Calculated properties

HSE06 hybrid DFT gives interstitial Pt in zinc-blende GeSi [F-43m] (ordered model, neutral) (remark: from a small supercell, whose images affect the defect strongly) a d_Pt–Si (3 nearest Si) of 2.39 Å and a d_Pt–Ge (3 nearest Ge) of 2.51 Å.